Relaxed structures from a DFT study of Mn on Ti's site in TiO2 (P42/mnm)

They can include metastable forms and reference structures, such as a clean host or a free molecule. Learned potentials proposed many of the starting structures, and made any amorphous part.

A periodic cell (MnO96Ti47, charge -2, net moment 5 μB), relaxed in HSE06:
144
Lattice="0 9.1924 8.8595 9.1924 0 -8.8595 0 9.1924 -8.8595" pbc="T T T"
O 7.778 7.779 -14.754
O 8.305 5.495 -13.292
Ti 6.936 6.918 -13.301
O 5.494 8.306 -13.292
O 8.299 10.088 -13.251
Ti 9.147 4.541 -11.811
O 7.783 7.782 -11.804
Ti 4.545 9.134 -11.812
O 6.003 10.604 -11.804
O 7.786 12.386 -11.803
Ti 6.95 11.461 -10.352
O 8.298 5.487 -10.329
Ti 6.859 6.868 -10.339
O 5.485 8.297 -10.329
O 3.705 10.083 -10.341
O 8.293 10.088 -10.324
O 5.49 12.898 -10.338
O 8.304 14.682 -10.342
O 7.793 3.17 -8.859
O 6.004 6.005 -8.859
O 3.166 7.8 -8.859
O 7.787 7.785 -8.859
Ti 9.187 9.102 -8.859
Ti 4.632 9.242 -8.859
O 5.992 10.597 -8.859
O 7.79 12.394 -8.859
Ti 4.632 13.743 -8.86
Ti 9.176 13.795 -8.859
Ti 6.951 2.27 -7.392
O 5.478 3.708 -7.377
O 3.706 5.48 -7.377
O 8.298 5.487 -7.389
Ti 6.859 6.868 -7.38
Ti 2.245 6.961 -7.394
O 5.485 8.297 -7.389
O 3.705 10.084 -7.378
O 8.293 10.088 -7.394
Ti 2.287 11.488 -7.405
Ti 6.951 11.46 -7.366
O 5.49 12.898 -7.38
O 8.304 14.682 -7.377
Ti 6.892 16.101 -7.407
O 8.242 0.949 -7.227
O 0.943 8.246 -7.225
Ti 4.582 4.622 -5.957
O 5.966 1.419 -5.88
O 3.189 3.19 -5.905
O 7.772 3.226 -5.886
Ti 9.147 4.542 -5.907
O 1.416 5.968 -5.878
O 5.999 6.001 -5.911
O 3.224 7.774 -5.885
O 7.783 7.782 -5.914
Ti 4.544 9.134 -5.906
Ti 0.018 9.238 -5.904
O 1.414 10.608 -5.899
O 6.003 10.604 -5.914
O 3.199 12.392 -5.889
O 7.786 12.386 -5.915
Ti 4.633 13.825 -5.907
O 5.994 15.186 -5.89
O 8.299 10.088 -4.467
Ti 2.356 11.532 -4.45
Ti 6.821 11.504 -4.462
Ti 2.281 16.037 -4.459
Ti 2.355 2.341 -4.409
Ti 6.821 2.313 -4.397
O 5.492 3.701 -4.422
O 3.701 5.492 -4.426
O 8.305 5.495 -4.427
Ti 2.28 6.845 -4.4
Ti 6.937 6.917 -4.418
O 0.898 8.295 -4.392
O 5.494 8.306 -4.427
O 3.698 10.081 -4.434
O 0.887 12.89 -4.433
O 5.492 12.893 -4.436
O 3.701 14.684 -4.433
O 3.199 3.199 -2.97
Ti 4.633 4.634 -2.952
O 5.994 5.994 -2.969
O 7.778 7.779 -2.964
Ti 0.006 9.195 -2.982
Ti 4.63 9.212 -2.959
O 5.966 10.611 -2.979
O 3.188 12.383 -2.954
O 7.772 12.418 -2.973
Ti 0.025 13.803 -2.956
O 1.416 15.16 -2.98
O 3.224 16.967 -2.974
O 1.413 6.001 -2.945
O 3.195 7.784 -2.944
O 1.406 10.597 -2.937
Ti 4.583 13.815 -2.902
O 5.999 15.193 -2.948
O 8.242 10.141 -1.632
O 0.944 17.438 -1.634
Ti 2.287 2.295 -1.455
O 0.89 3.705 -1.483
O 3.704 5.495 -1.481
Ti 2.344 6.895 -1.494
Ti 6.894 6.909 -1.453
O 0.898 8.292 -1.461
O 5.491 8.306 -1.484
O 3.704 10.086 -1.47
Ti 2.256 11.459 -1.487
Ti 6.951 11.462 -1.467
O 0.892 12.897 -1.471
O 5.478 12.9 -1.482
O 3.706 14.673 -1.482
Ti 2.246 16.153 -1.465
O 1.467 1.469 0
O 3.212 3.213 0
Ti 0.044 4.664 0
O 1.407 5.989 0
O 5.982 5.983 0
O 7.724 7.726 0
O 3.206 7.787 0
Ti 4.584 9.217 0.001
Mn 9.189 9.192 0
O 1.406 10.599 0
O 6.013 10.587 0
O 3.19 12.383 0
Ti 4.549 13.718 0
O 1.389 15.211 0
O 0.89 3.705 1.483
O 3.704 5.494 1.482
Ti 2.345 6.894 1.495
O 0.898 8.292 1.462
O 5.491 8.306 1.484
O 3.704 10.086 1.47
Ti 2.254 11.46 1.488
O 0.892 12.897 1.472
O 1.413 6 2.946
O 3.195 7.784 2.944
O 1.406 10.597 2.937
Ti 0.006 9.194 2.983
Ti 4.63 9.213 2.96
Ti 0.024 13.804 2.957
O 0.898 8.295 4.393
O 3.698 10.081 4.434
O 0.887 12.89 4.434
Ti 0.018 9.238 5.905
O 1.414 10.608 5.9

A periodic cell (MnO96Ti47, charge -1, net moment 4 μB), relaxed in HSE06:
144
Lattice="0 9.1924 8.8595 9.1924 0 -8.8595 0 9.1924 -8.8595" pbc="T T T"
O 7.777 7.786 -14.764
Ti 9.143 9.24 -14.819
O 8.298 10.085 -13.292
O 7.788 7.791 -11.812
Ti 4.562 9.141 -11.812
Ti 9.113 9.175 -11.84
O 6.003 10.601 -11.816
O 7.787 12.386 -11.817
Ti 9.166 13.744 -11.81
O 8.301 5.49 -10.334
Ti 6.852 6.841 -10.338
O 5.483 8.297 -10.335
O 3.713 10.092 -10.338
O 8.291 10.083 -10.338
Ti 6.865 11.439 -10.342
O 5.489 12.894 -10.344
O 8.292 14.671 -10.339
Mn 9.191 0.003 -8.859
O 7.791 3.188 -8.86
O 6.005 6.008 -8.86
O 3.186 7.797 -8.858
O 7.792 7.79 -8.857
Ti 9.179 9.124 -8.856
Ti 4.554 9.154 -8.858
O 6.003 10.598 -8.861
O 7.788 12.384 -8.86
Ti 9.131 13.734 -8.858
Ti 4.626 13.763 -8.866
O 8.3 0.9 -7.383
Ti 6.897 2.361 -7.387
O 5.494 3.705 -7.389
O 3.699 5.491 -7.385
O 8.303 5.493 -7.383
Ti 2.221 6.92 -7.388
Ti 6.875 6.901 -7.378
O 0.884 8.303 -7.381
O 5.487 8.3 -7.384
O 3.713 10.092 -7.379
O 8.293 10.085 -7.386
Ti 6.919 11.407 -7.374
Ti 2.288 11.505 -7.403
O 5.488 12.894 -7.374
O 8.291 14.67 -7.379
Ti 6.877 16.104 -7.404
O 5.999 1.406 -5.909
O 3.188 3.193 -5.912
O 7.788 3.195 -5.911
Ti 4.577 4.674 -5.913
O 1.396 6.011 -5.91
O 5.998 6.005 -5.915
O 3.185 7.799 -5.91
O 7.788 7.787 -5.907
Ti 4.56 9.183 -5.903
O 1.409 10.608 -5.906
O 6.008 10.596 -5.903
O 3.203 12.394 -5.882
O 7.792 12.381 -5.904
Ti 4.629 13.746 -5.909
Ti 9.164 13.789 -5.907
O 5.993 15.184 -5.884
Ti 6.886 16.068 -4.451
O 3.707 0.896 -4.431
Ti 2.352 2.347 -4.412
Ti 6.828 2.347 -4.431
O 0.896 3.71 -4.429
O 5.494 3.704 -4.442
O 3.704 5.497 -4.442
O 8.303 5.493 -4.431
Ti 6.943 6.927 -4.416
Ti 2.241 6.955 -4.43
O 0.894 8.299 -4.426
O 5.49 8.305 -4.43
O 3.704 10.086 -4.43
O 8.302 10.091 -4.432
Ti 6.955 11.443 -4.432
Ti 2.301 11.485 -4.445
O 0.89 12.896 -4.429
O 5.492 12.895 -4.418
O 3.698 14.685 -4.417
O 8.297 14.68 -4.43
Ti 2.333 16.025 -4.429
O 5.485 17.492 -4.429
O 3.202 3.205 -2.976
Ti 0.048 4.608 -2.951
O 1.402 6.007 -2.956
O 5.992 5.995 -2.975
O 3.187 7.79 -2.955
O 7.783 7.782 -2.954
Ti 4.655 9.212 -2.953
O 1.406 10.602 -2.95
O 6.007 10.591 -2.951
Ti 4.605 4.664 -2.947
O 3.194 12.383 -2.949
O 7.796 12.378 -2.949
Ti 4.59 13.718 -2.949
O 1.404 15.196 -2.948
O 6.002 15.195 -2.947
O 3.191 16.985 -2.949
Ti 2.312 2.297 -1.452
O 0.904 3.72 -1.481
O 3.706 5.498 -1.486
Ti 6.904 6.892 -1.455
Ti 2.328 6.951 -1.484
O 0.897 8.3 -1.472
O 5.483 8.3 -1.481
O 3.703 10.085 -1.474
O 8.308 10.09 -1.479
Ti 2.252 11.433 -1.487
Ti 6.967 11.499 -1.471
O 0.886 12.892 -1.476
O 5.491 12.896 -1.473
O 3.694 14.68 -1.472
Ti 2.276 16.032 -1.469
O 0.892 17.491 -1.476
O 1.481 1.483 0
O 3.218 3.222 0.002
Ti 0.052 4.672 0
O 1.407 6.002 0.001
O 5.976 5.976 0
O 7.713 7.717 0.001
O 3.193 7.786 0.001
Ti 4.63 9.254 0
O 1.404 10.6 0
O 6.003 10.594 -0.001
O 3.192 12.386 0.003
Ti 4.541 13.739 0
O 1.399 15.201 0.001
O 0.901 3.718 1.482
O 3.705 5.497 1.488
Ti 2.378 6.886 1.485
O 0.895 8.302 1.477
O 5.48 8.299 1.481
O 3.704 10.087 1.475
Ti 2.272 11.492 1.488
O 0.889 12.895 1.476
O 1.405 10.596 2.946
Ti 0.011 4.614 2.952
O 1.407 6.002 2.958
O 3.192 7.788 2.957
Ti 0.068 9.177 2.985
Ti 4.612 9.218 2.957
O 0.896 8.302 4.433
O 1.416 10.604 5.909
Ti 0.068 9.202 5.967

A periodic cell (MnO96Ti47, net moment 3 μB), relaxed in HSE06:
144
Lattice="0 9.1924 8.8595 9.1924 0 -8.8595 0 9.1924 -8.8595" pbc="T T T"
O 7.79 7.792 -14.763
Ti 9.111 9.22 -14.796
O 8.298 10.082 -13.297
Ti 9.17 4.532 -11.807
O 7.786 7.787 -11.81
Ti 4.573 9.132 -11.813
O 6.002 10.601 -11.81
O 7.787 12.385 -11.816
Ti 9.18 13.733 -11.809
O 8.297 5.488 -10.335
Ti 6.921 6.955 -10.324
O 5.488 8.297 -10.34
O 3.701 10.082 -10.334
O 8.298 10.085 -10.337
Ti 6.851 11.435 -10.337
O 5.488 12.9 -10.33
O 8.301 14.685 -10.332
O 7.782 3.195 -8.858
Ti 9.163 4.641 -8.859
O 5.998 6.003 -8.855
O 3.192 7.786 -8.857
O 7.784 7.789 -8.861
Ti 4.565 9.235 -8.858
O 5.999 10.594 -8.864
O 7.788 12.384 -8.854
Ti 4.662 13.83 -8.857
Ti 9.144 13.807 -8.857
O 6.016 15.21 -8.855
O 1.358 10.555 -8.848
O 8.313 0.877 -7.423
Ti 6.895 2.382 -7.392
O 5.489 3.704 -7.385
O 3.7 5.489 -7.382
O 8.298 5.49 -7.383
Ti 6.841 6.87 -7.378
Ti 2.29 6.984 -7.4
O 0.877 8.317 -7.424
O 5.488 8.299 -7.378
O 3.699 10.081 -7.385
O 8.299 10.084 -7.379
Ti 2.226 11.447 -7.428
Ti 6.963 11.509 -7.369
O 5.485 12.897 -7.387
O 8.301 14.685 -7.386
Ti 6.864 16.079 -7.34
O 6.005 1.4 -5.908
O 3.19 3.193 -5.903
O 7.787 3.184 -5.911
Ti 4.503 4.61 -5.908
O 1.393 6.011 -5.908
O 6.001 6.003 -5.905
O 3.175 7.795 -5.911
O 7.79 7.786 -5.903
Ti 9.153 9.129 -5.89
Ti 4.649 9.208 -5.905
O 1.397 10.59 -5.902
O 6.001 10.593 -5.903
O 3.188 12.377 -5.906
O 7.786 12.378 -5.906
Ti 4.534 13.705 -5.918
O 6.014 15.203 -5.913
O 3.704 0.895 -4.431
Ti 6.852 2.353 -4.428
O 0.894 3.706 -4.431
O 5.489 3.703 -4.426
O 3.702 5.488 -4.428
O 8.295 5.487 -4.429
Ti 6.913 6.838 -4.419
Ti 2.251 6.951 -4.437
O 0.89 8.299 -4.433
O 5.484 8.297 -4.431
O 3.702 10.086 -4.428
O 8.3 10.082 -4.424
Ti 2.312 11.429 -4.44
Ti 6.935 11.445 -4.418
O 0.891 12.897 -4.429
O 5.487 12.892 -4.429
O 3.701 14.679 -4.432
O 8.295 14.678 -4.428
Ti 2.342 16.044 -4.427
Ti 6.91 16.031 -4.416
O 5.484 17.491 -4.428
O 1.405 6.005 -2.951
O 6.003 6.004 -2.953
O 3.19 7.789 -2.955
O 7.791 7.787 -2.952
Ti 0.002 9.226 -2.965
O 1.402 10.595 -2.957
O 3.19 12.378 -2.952
O 7.798 12.372 -2.952
Ti 4.67 13.765 -2.957
O 6.001 15.189 -2.956
O 3.186 16.983 -2.951
O 3.186 3.187 -2.946
Ti 4.624 4.652 -2.946
Ti 4.585 9.131 -2.948
O 6.015 10.588 -2.946
O 1.402 15.199 -2.946
Ti 2.339 2.364 -1.495
O 0.889 3.702 -1.479
O 3.705 5.49 -1.472
Ti 2.246 6.847 -1.486
Ti 6.971 6.987 -1.464
O 0.891 8.3 -1.475
O 5.493 8.301 -1.476
O 3.702 10.083 -1.475
Ti 6.895 11.398 -1.455
Ti 2.334 11.544 -1.493
O 0.891 12.894 -1.479
O 5.488 12.896 -1.476
O 3.7 14.681 -1.475
Ti 2.284 16.007 -1.464
O 8.315 10.07 -1.436
O 0.879 17.51 -1.435
Mn 0.003 0.004 0
O 3.161 3.165 0.003
O 1.401 6 -0.004
O 3.192 7.789 0.007
O 7.83 7.833 -0.009
Ti 0.024 9.188 0
Ti 4.55 9.209 0.002
O 1.4 10.596 0.006
O 5.998 10.6 -0.001
O 3.188 12.384 -0.003
Ti 4.596 13.792 -0.005
O 1.406 15.192 -0.001
O 0.887 3.7 1.48
O 3.704 5.487 1.476
Ti 2.35 6.93 1.483
O 0.891 8.298 1.478
O 5.493 8.303 1.478
O 3.703 10.085 1.476
Ti 2.246 11.463 1.465
O 0.893 12.896 1.481
Ti 0.059 4.609 2.953
O 1.404 5.997 2.957
O 3.188 7.782 2.953
Ti 4.662 9.218 2.954
O 1.41 10.598 2.954
Ti 0.062 13.811 2.956
O 0.891 8.3 4.44
Ti 2.32 11.447 4.41
Ti 0.094 9.19 5.934
O 1.404 10.591 5.9

A periodic cell (MnO96Ti47, charge +1, net moment 4 μB), relaxed in HSE06:
144
Lattice="0 9.1924 8.8595 9.1924 0 -8.8595 0 9.1924 -8.8595" pbc="T T T"
O 7.792 7.787 -14.763
O 8.298 5.485 -13.277
Ti 6.962 6.88 -13.274
O 5.484 8.299 -13.282
O 8.302 10.087 -13.307
Ti 6.889 11.441 -13.28
Ti 9.148 4.533 -11.806
O 7.79 7.788 -11.811
Ti 4.557 9.12 -11.818
O 6.003 10.6 -11.813
O 7.789 12.382 -11.814
Ti 9.129 13.78 -11.808
O 8.301 5.482 -10.339
Ti 6.879 6.849 -10.338
O 5.479 8.3 -10.336
O 3.679 10.094 -10.32
O 8.295 10.08 -10.337
Ti 6.903 11.427 -10.335
O 5.491 12.904 -10.337
O 8.297 14.685 -10.337
O 7.778 3.189 -8.861
O 6 6.001 -8.859
O 3.191 7.783 -8.856
O 7.786 7.785 -8.859
Ti 9.147 9.144 -8.858
Ti 4.583 9.188 -8.868
O 5.998 10.597 -8.859
O 7.788 12.385 -8.859
Ti 9.158 13.74 -8.853
O 6.016 15.207 -8.858
O 8.317 0.873 -7.434
Ti 6.898 2.375 -7.392
O 5.492 3.705 -7.387
O 3.699 5.486 -7.384
O 8.303 5.485 -7.381
Ti 2.251 6.911 -7.411
Ti 6.84 6.889 -7.385
O 0.867 8.311 -7.436
O 5.48 8.3 -7.381
O 3.678 10.096 -7.397
O 8.298 10.078 -7.377
Ti 6.836 11.526 -7.365
O 5.489 12.901 -7.385
O 8.299 14.686 -7.384
Ti 2.395 11.611 -7.3
Ti 6.97 16.088 -7.349
O 6.006 1.398 -5.908
O 3.192 3.188 -5.909
O 7.798 3.181 -5.917
Ti 4.542 4.624 -5.901
Ti 9.156 4.626 -5.901
O 1.398 6.009 -5.91
O 6.002 6.011 -5.911
O 3.173 7.805 -5.919
O 7.786 7.793 -5.907
Ti 4.509 9.154 -5.906
Ti 9.126 9.217 -5.91
Ti 0.029 9.293 -5.937
O 1.41 10.609 -5.903
O 5.995 10.607 -5.905
O 3.201 12.401 -5.887
O 7.787 12.384 -5.908
Ti 4.609 13.897 -5.89
O 6.014 15.202 -5.908
O 5.498 3.713 -4.431
O 3.708 5.494 -4.436
O 8.298 5.485 -4.436
Ti 2.234 6.845 -4.431
Ti 6.864 6.969 -4.449
O 0.891 8.301 -4.437
O 5.483 8.299 -4.441
O 3.696 10.085 -4.426
O 8.299 10.085 -4.421
Ti 6.852 11.426 -4.423
Ti 2.24 11.523 -4.369
O 0.893 12.894 -4.426
O 5.493 12.902 -4.422
O 3.712 14.689 -4.427
O 3.207 3.204 -2.971
Ti 4.704 4.606 -2.968
O 1.414 5.996 -2.953
O 6.01 6.013 -2.95
O 3.191 7.788 -2.952
O 7.785 7.793 -2.954
Ti 0.026 9.129 -2.952
O 1.4 10.599 -2.95
Ti 4.626 13.736 -2.96
Ti 4.525 9.209 -2.947
O 6.007 10.59 -2.95
O 3.188 12.384 -2.949
O 7.803 12.367 -2.94
O 1.4 15.2 -2.947
O 6.008 15.196 -2.948
O 3.179 16.991 -2.94
Ti 2.412 2.402 -1.559
O 0.904 3.682 -1.463
O 3.712 5.495 -1.473
Ti 2.352 6.86 -1.492
Ti 6.929 6.943 -1.515
O 0.888 8.301 -1.482
O 5.494 8.301 -1.474
O 3.7 10.083 -1.477
Ti 2.261 11.494 -1.453
O 0.889 12.891 -1.475
O 5.488 12.894 -1.474
O 3.699 14.679 -1.47
Ti 2.315 16.022 -1.465
O 8.313 10.064 -1.422
Ti 6.927 11.458 -1.446
O 0.866 17.506 -1.424
O 1.319 1.32 0
O 3.168 3.17 0
Ti 0.068 4.649 0.009
Ti 4.679 4.681 -0.001
O 1.404 6.001 -0.002
O 3.193 7.789 0.002
O 7.812 7.813 0
Mn 9.126 9.127 0
Ti 4.647 9.185 -0.005
O 1.409 10.6 0
O 5.996 10.597 0
O 3.191 12.381 0
Ti 4.576 13.764 0.001
O 1.407 15.19 0.001
O 0.905 3.686 1.461
O 3.714 5.497 1.479
Ti 2.316 6.974 1.486
O 0.891 8.303 1.479
O 5.495 8.302 1.478
O 3.702 10.085 1.478
Ti 2.329 11.427 1.454
O 0.887 12.893 1.477
O 1.403 6.001 2.957
O 3.186 7.789 2.955
Ti 4.65 9.186 2.955
O 1.406 10.594 2.952
Ti 0.005 13.707 2.952
Ti 2.239 6.879 4.424
O 0.892 8.302 4.449
O 3.7 10.086 4.428
Ti 2.315 11.443 4.37
O 0.892 12.889 4.427
Ti 0.102 9.218 5.938
O 1.415 10.603 5.904

A periodic cell (MnO96Ti47, net moment 3 μB), relaxed in HSE06:
144
Lattice="0 9.1924 8.8595 9.1924 0 -8.8595 0 9.1924 -8.8595" pbc="T T T"
O 7.792 7.79 -14.766
Ti 9.19 9.297 -14.782
O 8.304 10.084 -13.301
Ti 9.176 4.624 -11.813
O 7.789 7.79 -11.816
Ti 9.165 9.131 -11.829
Ti 4.534 9.189 -11.823
O 6.004 10.598 -11.814
O 7.788 12.383 -11.812
Ti 9.134 13.797 -11.821
O 8.304 5.488 -10.34
Ti 6.84 6.886 -10.333
O 5.489 8.294 -10.335
O 3.699 10.077 -10.338
O 8.295 10.082 -10.337
Ti 6.9 11.443 -10.349
O 5.483 12.896 -10.335
O 8.303 14.684 -10.337
O 7.785 3.19 -8.861
O 6.006 6.003 -8.863
O 3.196 7.783 -8.86
O 7.791 7.786 -8.859
Ti 4.576 9.158 -8.863
Ti 9.175 9.184 -8.851
O 6.003 10.596 -8.861
O 7.789 12.385 -8.862
Ti 9.151 13.74 -8.863
O 7.833 17.025 -8.854
O 8.323 0.885 -7.424
Ti 6.9 2.362 -7.397
O 5.496 3.703 -7.388
O 3.704 5.482 -7.384
O 8.3 5.49 -7.383
Ti 2.212 6.925 -7.411
Ti 6.928 6.867 -7.396
O 0.879 8.315 -7.427
O 5.486 8.296 -7.382
O 3.705 10.083 -7.385
O 8.299 10.079 -7.383
Ti 2.369 11.518 -7.36
Ti 6.833 11.486 -7.382
O 5.491 12.896 -7.391
O 8.305 14.687 -7.386
Ti 6.999 16.147 -7.383
O 6.009 1.4 -5.91
O 3.192 3.189 -5.909
O 7.793 3.184 -5.912
Ti 4.528 4.637 -5.902
O 1.398 6.015 -5.913
O 6.001 6 -5.907
O 3.182 7.797 -5.912
O 7.792 7.787 -5.91
Ti 4.57 9.123 -5.917
Ti 9.132 9.184 -5.89
O 1.404 10.595 -5.902
O 6.005 10.6 -5.908
O 3.192 12.38 -5.913
O 7.789 12.384 -5.908
Ti 9.176 13.721 -5.919
Ti 4.607 13.851 -5.908
O 6.009 15.196 -5.909
O 3.704 0.891 -4.428
Ti 6.844 2.32 -4.437
O 5.489 3.7 -4.426
O 3.698 5.487 -4.434
O 8.295 5.483 -4.429
Ti 2.246 6.886 -4.448
Ti 6.842 6.866 -4.434
O 0.892 8.299 -4.436
O 5.485 8.293 -4.435
O 3.706 10.088 -4.426
O 8.296 10.081 -4.431
Ti 6.897 11.44 -4.428
Ti 2.289 11.494 -4.398
O 0.896 12.898 -4.431
O 5.491 12.893 -4.43
O 3.704 14.681 -4.437
O 8.295 14.679 -4.425
Ti 2.297 16.049 -4.437
Ti 6.886 16.062 -4.435
O 5.487 17.488 -4.432
O 3.186 3.187 -2.953
O 1.407 6.002 -2.957
O 3.193 7.788 -2.953
O 7.792 7.792 -2.955
Ti 4.576 9.236 -2.959
O 1.408 10.603 -2.954
O 6.014 10.587 -2.952
O 3.194 12.384 -2.956
Ti 4.628 13.704 -2.951
O 1.404 15.199 -2.95
O 6.003 15.194 -2.955
Ti 4.54 4.511 -2.931
O 6.013 6.016 -2.946
O 7.799 12.37 -2.949
O 3.186 16.983 -2.948
O 0.892 3.702 -1.476
O 3.709 5.49 -1.474
Ti 2.338 6.937 -1.497
Ti 6.885 6.925 -1.518
O 0.896 8.3 -1.482
O 5.499 8.304 -1.473
O 3.708 10.084 -1.479
Ti 2.236 11.483 -1.458
Ti 6.984 11.474 -1.469
O 0.891 12.891 -1.475
O 5.493 12.893 -1.48
O 3.701 14.677 -1.476
Ti 2.335 16.012 -1.475
Ti 2.247 2.27 -1.42
O 8.319 10.072 -1.436
O 0.875 17.505 -1.437
Mn 0.008 0.008 0
O 1.363 1.36 -0.011
O 3.16 3.16 -0.004
Ti 0.073 4.654 -0.011
Ti 4.669 4.68 -0.003
O 1.406 6.001 0.001
O 6.02 6.018 -0.002
O 3.193 7.787 -0.002
Ti 4.652 9.235 -0.01
O 1.404 10.596 -0.003
O 6.001 10.599 0
O 3.195 12.382 0
Ti 4.572 13.748 0.014
O 1.412 15.192 -0.001
O 0.896 3.707 1.479
O 3.715 5.494 1.473
Ti 2.308 6.961 1.475
O 0.899 8.301 1.473
O 5.5 8.306 1.476
O 3.705 10.085 1.476
Ti 2.334 11.457 1.506
O 0.888 12.893 1.478
Ti 0.035 4.581 2.946
O 1.406 6.003 2.954
O 3.192 7.787 2.952
Ti 4.645 9.177 2.951
O 1.409 10.597 2.954
O 0.891 8.296 4.439
Ti 2.257 11.465 4.444
O 0.894 12.893 4.426
Ti 0.049 9.119 5.94
O 1.397 10.588 5.899

A periodic cell (MnO96Ti47, net moment 3 μB), relaxed in HSE06:
144
Lattice="0 9.1924 8.8595 9.1924 0 -8.8595 0 9.1924 -8.8595" pbc="T T T"
O 7.79 7.795 -14.758
Ti 9.111 9.228 -14.79
Ti 6.923 6.946 -13.264
O 8.303 10.084 -13.298
O 7.786 7.783 -11.815
Ti 4.57 9.125 -11.812
O 6.004 10.6 -11.814
O 7.789 12.384 -11.813
Ti 9.175 13.724 -11.813
O 8.302 5.489 -10.337
Ti 6.914 6.851 -10.327
O 5.485 8.297 -10.337
O 3.697 10.079 -10.334
O 8.296 10.081 -10.338
Ti 6.873 11.444 -10.34
O 5.484 12.894 -10.333
O 8.306 14.683 -10.337
O 7.784 3.189 -8.86
O 6.004 6.001 -8.859
O 3.194 7.783 -8.858
O 7.791 7.786 -8.863
Ti 9.151 9.14 -8.861
Ti 4.569 9.15 -8.864
O 1.362 10.551 -8.854
O 6.002 10.596 -8.861
O 7.79 12.382 -8.861
Ti 4.516 13.699 -8.863
Ti 9.152 13.725 -8.866
O 8.314 0.875 -7.424
Ti 6.883 2.369 -7.389
O 5.493 3.703 -7.386
O 3.701 5.484 -7.383
O 8.303 5.488 -7.381
Ti 2.216 6.923 -7.403
Ti 6.835 6.879 -7.369
O 0.871 8.308 -7.425
O 5.487 8.295 -7.384
O 3.695 10.079 -7.385
O 8.296 10.079 -7.383
Ti 2.213 11.428 -7.377
Ti 6.877 11.448 -7.371
O 5.482 12.89 -7.388
O 8.301 14.68 -7.382
Ti 6.848 16.067 -7.379
O 6.007 1.403 -5.909
O 3.191 3.195 -5.904
O 7.791 3.186 -5.913
Ti 9.169 4.624 -5.915
Ti 4.539 4.655 -5.903
O 1.397 6.016 -5.911
O 5.999 6.005 -5.908
O 3.18 7.798 -5.912
O 7.788 7.786 -5.904
Ti 4.535 9.189 -5.904
O 1.4 10.595 -5.908
O 6.006 10.597 -5.907
O 3.185 12.377 -5.91
O 7.789 12.382 -5.91
Ti 4.616 13.796 -5.922
Ti 9.134 13.793 -5.91
O 6.003 15.195 -5.919
O 3.707 0.895 -4.434
Ti 6.825 2.32 -4.432
Ti 2.347 2.359 -4.432
O 0.899 3.707 -4.43
O 5.491 3.704 -4.426
O 3.706 5.492 -4.429
O 8.299 5.488 -4.433
Ti 2.243 6.925 -4.443
Ti 6.947 6.939 -4.431
O 0.894 8.301 -4.434
O 5.49 8.298 -4.43
O 3.71 10.088 -4.431
O 8.305 10.086 -4.428
Ti 6.934 11.437 -4.421
Ti 2.345 11.552 -4.446
O 0.898 12.897 -4.428
O 5.494 12.897 -4.432
O 3.704 14.68 -4.435
O 8.299 14.678 -4.43
Ti 2.315 16.013 -4.433
O 5.488 17.488 -4.427
Ti 0.044 4.597 -2.959
O 1.406 6.002 -2.955
O 3.193 7.787 -2.952
O 7.8 7.795 -2.962
Ti 0.041 9.237 -2.966
Ti 4.652 9.189 -2.958
O 6.016 10.586 -2.952
O 3.197 12.38 -2.956
Ti 4.676 13.753 -2.955
O 1.407 15.2 -2.951
O 6.005 15.19 -2.953
O 3.179 3.176 -2.946
Ti 4.673 4.676 -2.938
O 6.01 6.005 -2.947
O 1.405 10.595 -2.95
O 7.8 12.369 -2.948
O 3.188 16.982 -2.948
Ti 2.299 2.256 -1.518
O 0.895 3.701 -1.476
O 3.71 5.49 -1.472
Ti 2.34 6.939 -1.491
O 0.897 8.302 -1.479
O 5.498 8.307 -1.478
O 3.706 10.087 -1.478
Ti 2.325 11.444 -1.482
Ti 6.987 11.478 -1.463
O 0.891 12.892 -1.479
O 5.494 12.897 -1.478
O 3.701 14.677 -1.476
Ti 2.314 16.011 -1.47
Ti 6.953 6.898 -1.432
O 8.32 10.071 -1.436
O 0.876 17.503 -1.436
O 3.175 3.173 -0.002
Ti 0.074 4.646 0.001
O 1.407 5.999 0
O 6.038 6.034 -0.003
O 3.192 7.786 -0.001
O 7.832 7.83 -0.007
Ti 4.658 9.23 0.002
Mn 9.186 9.185 0
O 1.409 10.599 -0.001
O 5.999 10.599 -0.002
O 3.194 12.382 -0.002
Ti 4.561 13.749 0.002
O 1.411 15.191 0
O 0.891 3.698 1.474
O 3.707 5.486 1.472
Ti 2.331 6.931 1.477
O 0.896 8.299 1.475
O 5.493 8.304 1.475
O 3.706 10.086 1.478
Ti 2.239 11.473 1.464
O 0.892 12.891 1.476
O 3.193 7.786 2.95
Ti 4.573 9.229 2.95
O 1.403 10.595 2.947
O 1.408 6 2.954
Ti 0.029 9.207 2.966
O 0.895 8.302 4.436
Ti 0.072 9.148 5.935
O 1.404 10.588 5.906
